DFT results

[the RPA on formation and cohesion (on PBE's orbitals)] Be5Ti in P6/mmm: atomisation energy per atom within the random phase approximation (RPA) = 3.60 eV/atom, RPA-calculated E_form = -0.21 eV/atom
[r²SCAN+rVV10] Gd2CF2 in P-3m1: magnetic moment per atom = 0.00 μB per atom